An In atom (bonded to 6 O at 2.16 to 2.28 Å) in amorphous In-Ga oxide (In:Ga = 3:1) (defect-free, quenched sample 5) was studied in HSE06 on r2SCAN geometries (remark: such values missed their lab check, which had only other elements; a learned potential made the glass), where its quadrupole coupling C_Q of ¹¹⁵In equals 98 MHz. Within LAK on r2SCAN geometries, an In atom (bonded to 5 O; 3.90 Å from the defect) at an O vacancy holding two H (charge +2; as one H on metal and a hydroxyl; the missing O was bonded to 2 In, 1 Ga and 1 Zn; nearest metals In at 2.2 Å, Zn at 2.2 Å, In at 2.3 Å, Ga at 2.3 Å and In at 3.4 Å) in amorphous In-Ga-Zn oxide (In:Ga:Zn = 5:1:3) (remark: such values missed their lab check, which had only other elements; a learned potential made the glass) is found to have a quadrupole coupling C_Q of ¹¹⁵In of -155 MHz. Within LAK on r2SCAN geometries, an In atom (bonded to 4 O; 3.78 Å from the defect) at interstitial H (charge -1; as H on metal; nearest metals In at 1.7 Å, In at 3.1 Å, In at 3.1 Å, In at 3.2 Å and In at 3.5 Å) in amorphous-phase In₂O₃ (remark: such values missed their lab check, which had only other elements; a learned potential made the glass; usually not the lowest form at this charge; includes a lasting rearrangement of the glass) is found to have a quadrupole coupling C_Q of ¹¹⁵In of 274 MHz. An In atom (with a share of the trapped electrons; neighbours O at 2.11, 2.13, 2.14, 2.16 and 2.46 Å; nearest metal In at 2.96 Å; 2.21 Å from the defect) at an O vacancy with one H 2.0 Å away (charge -1; as H on metal; the missing O was bonded to 3 In and 1 Ga; the metals nearest to the vacant site are Ga at 1.8 Å, In at 1.8 Å, In at 2.2 Å, In at 2.4 Å and Ga at 3.8 Å) in amorphous In-Ga-Zn oxide (In:Ga:Zn = 3:2:1) was studied in LAK on r2SCAN geometries (remark: such values missed their lab check, which had only other elements; a learned potential made the glass; it may ionize in a larger cell; metals trap two of the electrons, and in HSE06 such forms are almost never as stable as charge +1), where its quadrupole coupling C_Q of ¹¹⁵In equals 150 MHz and its field-gradient asymmetry η equals 0.70. Within HSE06 on r2SCAN geometries, an In atom (bonded to 6 O at 2.13 to 2.27 Å) in amorphous In-Zn oxide (In:Zn = 2:1) (defect-free, quenched sample 6) (remark: such values missed their lab check, which had only other elements; a learned potential made the glass) is found to have a quadrupole coupling C_Q of ¹¹⁵In of 129 MHz. An In atom (bonded to 6 O; 3.32 Å from the defect) at interstitial H (charge -1; as a hydroxyl; nearest metals In at 2.5 Å, Ga at 2.6 Å, In at 2.6 Å, In at 2.7 Å and In at 3.3 Å) in a-InGaO (In:Ga = 2:1) was studied in HSE06 on r2SCAN geometries (remark: such values missed their lab check, which had only other elements; a learned potential made the glass; metals trap two of the electrons, and in HSE06 such forms are almost never as stable as charge +1), where its quadrupole coupling C_Q of ¹¹⁵In equals 120 MHz. An In atom (bonded to 6 O; 3.69 Å from the defect) at an O vacancy (charge 0; the missing O was bonded to 1 In, 2 Ga and 1 Zn; nearest metals Ga at 1.6 Å, Ga at 1.6 Å, In at 2.2 Å, Zn at 2.4 Å and In at 3.7 Å) in amorphous InGaZnO_x (In/Ga/Zn molar ratio 2/1/1) was studied in HSE06 on r2SCAN geometries (remark: such values missed their lab check, which had only other elements; a learned potential made the glass), where its quadrupole coupling C_Q of ¹¹⁵In equals -227 MHz. An In atom (bonded to 6 O; 3.95 Å from the defect) at interstitial H (charge +1; as a hydroxyl; nearest metals Ga at 2.4 Å, Ga at 2.5 Å, In at 3.0 Å, Ga at 3.2 Å and Ga at 3.3 Å) in amorphous In-Ga oxide (In:Ga = 1:2) was studied in r2SCAN (remark: such values missed their lab check, which had only other elements; a learned potential made the glass; includes a lasting rearrangement of the glass), where its quadrupole coupling C_Q of ¹¹⁵In equals 136 MHz and its field-gradient asymmetry η equals 0.68. An In atom (bonded to 5 O; 3.11 Å from the defect) at an O vacancy (charge +2; the missing O was bonded to 2 In and 1 Ga; nearest metals Ga at 2.1 Å, In at 2.2 Å, In at 2.3 Å, In at 3.1 Å and Zn at 3.4 Å) in amorphous In-Ga-Zn oxide (In:Ga:Zn = 3:1:1) was studied in HSE06 on r2SCAN geometries (remark: such values missed their lab check, which had only other elements; a learned potential made the glass), where its quadrupole coupling C_Q of ¹¹⁵In equals -134 MHz. An In atom (bonded to 5 O; to 6 O without the defect; 2.60 Å from the defect) at interstitial H (charge -1; as a hydroxyl; nearest metals Zn at 2.4 Å, Ga at 2.5 Å, In at 2.6 Å, Zn at 2.7 Å and Zn at 2.7 Å) in amorphous InGaZnO_x (In/Ga/Zn molar ratio 1/4/1) was studied in r2SCAN (remark: such values missed their lab check, which had only other elements; a learned potential made the glass; it may ionize in a larger cell; metals trap two of the electrons, and in HSE06 such forms are almost never as stable as charge +1), where its quadrupole coupling C_Q of ¹¹⁵In equals 202 MHz and its field-gradient asymmetry η equals 0.57. Within LAK on r2SCAN geometries, an In atom (bonded to 6 O; 3.55 Å from the defect) at an O vacancy (charge +2; the missing O was bonded to 3 In; nearest metals In at 2.3 Å, In at 2.5 Å, In at 3.0 Å, In at 3.6 Å and In at 3.7 Å) in a-InZnO (In:Zn = 5:1) (remark: such values missed their lab check, which had only other elements; a learned potential made the glass; includes a lasting rearrangement of the glass; the sign means little, as η is near 1) is found to have a quadrupole coupling C_Q of ¹¹⁵In of -168 MHz. An In atom (neighbours O at 2.08, 2.12, 2.16, 2.19 and 2.23 Å; nearest metal In at 3.23 Å; 3.54 Å from the defect) at an O vacancy (charge +2; the missing O was bonded to 3 In and 1 Ga; nearest metals In at 2.0 Å, In at 2.1 Å, Ga at 2.3 Å, In at 2.5 Å and Ga at 3.3 Å) in a-InGaO (In:Ga = 1:1) was studied in HSE06 on r2SCAN geometries (remark: such values missed their lab check, which had only other elements; a learned potential made the glass), where its quadrupole coupling C_Q of ¹¹⁵In equals 131 MHz and its field-gradient asymmetry η equals 0.71. An In atom (bonded to 6 O and 1 H; to 6 O without the defect; 2.07 Å from the defect) at an O vacancy holding two H (charge 0; as two H on metals; the missing O was bonded to 1 In and 2 Zn; nearest metals Zn at 2.0 Å, In at 2.0 Å, Zn at 2.3 Å, In at 3.2 Å and Ga at 3.5 Å) in amorphous In-Ga-Zn oxide (In:Ga:Zn = 3:1:2) was studied in HSE06 on r2SCAN geometries (remark: such values missed their lab check, which had only other elements; a learned potential made the glass), where its quadrupole coupling C_Q of ¹¹⁵In equals -294 MHz. An In atom (bonded to 5 O; to 6 O without the defect; 3.04 Å from the defect) at interstitial H (charge -1; as H on metal; nearest metals Zn at 1.7 Å, Zn at 1.7 Å, Zn at 2.5 Å, Zn at 2.7 Å and In at 3.0 Å) in amorphous InGaZnO_x (In/Ga/Zn molar ratio 2/1/3) was studied in r2SCAN (remark: such values missed their lab check, which had only other elements; a learned potential made the glass; usually not the lowest form at this charge; includes a lasting rearrangement of the glass), where its quadrupole coupling C_Q of ¹¹⁵In equals -291 MHz and its field-gradient asymmetry η equals 0.81. Within HSE06 on r2SCAN geometries, an In atom (bonded to 5 O; 2.48 Å from the defect) at interstitial H (charge -1; as a hydroxyl; nearest metals In at 2.4 Å, In at 2.5 Å, Zn at 2.6 Å, Zn at 2.8 Å and In at 3.0 Å) in a-InZnO (In:Zn = 1:3) (remark: such values missed their lab check, which had only other elements; a learned potential made the glass; it may ionize in a larger cell; metals trap two of the electrons, and in HSE06 such forms are almost never as stable as charge +1) is found to have a quadrupole coupling C_Q of ¹¹⁵In of 157 MHz. Within LAK on r2SCAN geometries, an In atom (bonded to 5 O; to 4 O without the defect; 3.84 Å from the defect) at an O vacancy (charge +2; the missing O was bonded to 1 In and 3 Zn; nearest metals Zn at 1.6 Å, Zn at 2.2 Å, Zn at 2.2 Å, In at 3.2 Å and In at 3.3 Å) in a-InZnO (In:Zn = 1:2) (remark: such values missed their lab check, which had only other elements; a learned potential made the glass; includes a lasting rearrangement of the glass) is found to have a quadrupole coupling C_Q of ¹¹⁵In of -205 MHz. Within HSE06 on r2SCAN geometries, an In atom (bonded to 6 O; 3.90 Å from the defect) at an O vacancy holding one H (charge +1; as H on metal; the missing O was bonded to 4 In; nearest metals In at 2.1 Å, In at 2.3 Å, In at 2.5 Å, In at 2.6 Å and Ga at 3.3 Å) in amorphous InGaZnO_x (In/Ga/Zn molar ratio 4/1/1) (remark: such values missed their lab check, which had only other elements; a learned potential made the glass) is found to have a quadrupole coupling C_Q of ¹¹⁵In of -172 MHz. Within LAK on r2SCAN geometries, an In atom (bonded to 5 O; 3.00 Å from the defect) at an O vacancy holding two H (charge +2; as one H on metal and a hydroxyl; the missing O was bonded to 3 In and 1 Ga; nearest metals Ga at 1.8 Å, In at 2.2 Å, In at 2.5 Å, In at 2.8 Å and In at 3.6 Å) in amorphous InGaZnO_x (In/Ga/Zn molar ratio 10/1/1) (remark: such values missed their lab check, which had only other elements; a learned potential made the glass; includes a lasting rearrangement of the glass) is found to have a quadrupole coupling C_Q of ¹¹⁵In of -239 MHz. Within HSE06 on r2SCAN geometries, an In atom (bonded to 6 O at 2.14 to 2.45 Å) in a-InZnO (In:Zn = 1:1) (defect-free, quenched sample 7) (remark: such values missed their lab check, which had only other elements; a learned potential made the glass) is found to have a quadrupole coupling C_Q of ¹¹⁵In of 159 MHz. Within r2SCAN, an In atom (bonded to 7 O; to 6 O without the defect; 2.68 Å from the defect) at interstitial H (charge +1; as a hydroxyl; nearest metals Zn at 2.5 Å, In at 2.7 Å, Zn at 2.7 Å, In at 2.8 Å and Ga at 3.1 Å) in amorphous InGaZnO_x (In/Ga/Zn molar ratio 2/3/1) (remark: such values missed their lab check, which had only other elements; a learned potential made the glass; includes a lasting rearrangement of the glass) is found to have a quadrupole coupling C_Q of ¹¹⁵In of 59 MHz and a field-gradient asymmetry η of 0.18. An In atom (with a share of the trapped electrons; neighbours O at 2.04, 2.20, 2.23 and 2.37 Å; nearest metal Zn at 2.94 Å; 2.05 Å from the defect) at an O vacancy holding one H (charge -1; as H on metal; the missing O was bonded to 3 In and 1 Zn; nearest metals In at 1.7 Å, Zn at 1.7 Å, In at 2.1 Å, In at 2.5 Å and Ga at 3.6 Å) in amorphous-phase InGaZnO₄ was studied in r2SCAN (remark: such values missed their lab check, which had only other elements; a learned potential made the glass; it may ionize in a larger cell; metals trap two of the electrons, and in HSE06 such forms are almost never as stable as charge +1), where its quadrupole coupling C_Q of ¹¹⁵In equals -276 MHz and its field-gradient asymmetry η equals 0.30.